Calculations on Fe₅Al₃ (Im-3m, cubic) with PBEsol+SOC yield a DOS within ~0.4 eV of E_F of 1.038 states/eV per atom, a maximum atom-resolved spin moment of 2.124 Bohr magnetons and a maximum absolute site-resolved orbital moment m_orb of 0.045 Bohr magnetons.

With PBEsol, we obtain for In₇As₄Sb₃ (R3, rhombohedral) a bulk modulus B of 49 GPa.

Calculations on HfCuGe₂(101) surface (P4/nmm, tetragonal) (6.9 Å thick) with PBEsol yield a DOS within ~0.2 eV of E_F of 0.679 states/eV per atom.

With HSE06, we obtain for GaAlPSb (P-4m2) a calculated largest gap near E_F of 1.052 eV and a calculated electronic gap between occupied and empty levels of 1.052 eV.

With HSE06, we obtain for the (100) surface of FrGaSSe (P-1) (11.1 Å film) a calculated minimum direct band gap of 3.352 eV.

With N12-SX, we obtain for HgSbP (P3m1) a calculated band gap of 0.0 eV.

Calculations on a neutral Te vacancy in SrAg2Te2 (P-3m1) (45-atom cell, from the pure elements) with PBEsol yield a ΔE_f of 2.3 eV.

Calculations on substitutional P on the Se site (site 1 of 4) in TaSe₂ (P-6m2, hexagonal) (1 in every 24 substituted) with HSE06+D3(BJ) yield a DOS within ~0.4 eV of E_F of 0.538 states/eV per atom.

With TM, we obtain for V₂Cu₅Ni (P-4m2, tetragonal) a calculated band gap of 0.0 eV.

With r2SCAN+SOC, we obtain for MgSiSbAs (I212121) an E_f of -0.2 eV/atom.

With r2SCAN, we obtain for Ti₂Ir₁₃Rh (Amm2, orthorhombic) (distant dopant pair) a DOS within ~0.4 eV of E_F of 0.724 states/eV per atom and a defect–defect interaction energy (negative if attractive) of 0.077 eV.

With PBEsol, we obtain for Ag substituting for Ta in TaIrSi (Pnma) (6.25% Ag) a DOS within ~0.4 eV of E_F of 0.378 states/eV per atom.

Calculations on substitutional Hg on the Au site in Mg₅AuZn₂ (I4/mcm, tetragonal) (Hg doping level: 25%) with PBEsol yield a DOS within ~0.4 eV of E_F of 0.327 states/eV per atom.

With HSE06, we obtain for InGa₄AsSb₄(100) surface (Imm2, orthorhombic) (6.5 Å thick) an ionization potential (IP) of 5.1 eV.

With HSE06, we obtain for Sr₂P (Fd-3m, cubic) a calculated band gap of 0.0 eV.

Calculations on Rh₂PdPtO₄ (P2/m, monoclinic) with WC yield a DOS within ~0.4 eV of E_F of 0.252 states/eV per atom.

With r2SCAN, we obtain for a neutral Rh vacancy in SrRh4Si3 (P4/mmm) (32-atom cell) a DOS within ~0.4 eV of E_F of 0.371 states/eV per atom.

Calculations on InGaSb₂ (P4/mmm, tetragonal) with PBEsol yield an average volume per atom of 25 Å³/atom.

Calculations on AuSbS₂(001) surface (P-1, triclinic) (11.9 Å thick) with r2SCAN+SOC (remark: doubtful: it includes the strain energy of another functional's geometry) yield a surface formation energy of 0.2 J m⁻².

With PBEsol, we obtain for substitutional Be on the Si site (site 1 of 2) in kyanite (Al₂SiO₅) (P-1, triclinic) (1 in every 4 substituted) a cell spin magnetic moment of 2 Bohr magnetons and a maximum atom-resolved spin moment of 0.357 Bohr magnetons.

Calculations on MgHfZn(100) surface (P4/nmm, tetragonal) (4.8 Å thick) with optB88-vdW (remark: doubtful: it includes the strain energy of another functional's geometry) yield a surface formation energy of 1.4 J m⁻².

Calculations on a neutral Sb-on-As antisite defect (site 3 of 4) in Ga₂AlAs₂Sb (Pm, monoclinic) (relative to the pure elements, supercell of 24 atoms) with AM05 (remark: doubtful: it includes the strain energy of another functional's geometry) yield a ΔE_f of 0.6 eV.

With r2SCAN, we obtain for Mn₂Fe₄GeGa (Amm2, orthorhombic) (remark: doubtful: it includes the strain energy of another functional's geometry) an E_f of 0.0 eV/atom.

Calculations on SnS₂ (Fd-3m, cubic) with PET-MAD-S 1.6 (machine-learned potential) yield an average volume per atom of 24 Å³/atom.

With HSE06, we obtain for the (10-10) surface of Y3CuAl3Ge2 (P-62m) (12.0 Å film) an E_vac − E_F of 3.0 eV.

With HSE06, we obtain for MgSiO₃ post-perovskite (Cmcm, orthorhombic) a calculated largest gap near E_F of 7.029 eV and a calculated electronic gap between occupied and empty levels of 7.029 eV. Experimentally, MgSiO3 (enstatite, Pbca) has a band gap of 8.8 eV (300 K, normal-incidence specular reflectance).

With vdW-DF3-opt2, we obtain for Ir₃Zn (I4/mmm, tetragonal) a DOS within ~0.2 eV of E_F of 0.556 states/eV per atom and an average v_F of 4.674 10⁵ m/s.

Calculations on a neutral Zn-on-Sn antisite in BeZnSn2As4 (I-42m) (32-atom cell, from the pure elements) with AM05 (remark: doubtful: it includes the strain energy of another functional's geometry) yield a ΔE_f of 1.1 eV.

Calculations on YbCeSe₃(110) surface (Cmcm, orthorhombic) (15.2 Å thick) with PBEsol (remark: doubtful) yield an E_vac − E_F of 4.6 eV.

With r2SCAN+SOC, we obtain for substitutional Ag on the Cu site (8-fold site) in YCu₃Ga₂ (Cmmm, orthorhombic) (1 in every 18 substituted) a DOS within ~0.4 eV of E_F of 0.350 states/eV per atom.

Calculations on TiTaW₂(010) surface (Imm2, orthorhombic) (9.0 Å thick) with PBEsol yield a DOS within ~0.2 eV of E_F of 1.029 states/eV per atom.

With r2SCAN, we obtain for MgZnS₂(010) surface (Pmc2₁, orthorhombic) (6.8 Å thick) an electron affinity (EA) of 2.9 eV.